DFT results

formula	theory	remark	activation barrier from the separately adsorbed reactants [eV]
reaction Ru(EtCp)* + O* → Ru* + cyclo[C(CH2CH3)(O)CHCHCHCH]* on Ru(10-15)	rev-vdW-DF2	this method missed its lab check; the saddle is only one stage's, and another may be higher; the barrier may be far too high, as the path may not begin at the reactant's lowest pose; DFT didn't follow the whole path	2.66
the reaction CH2CC* + O* → CHCC* + OH* on Mo(110)	RPBE//rev-vdW-DF2	-	1.57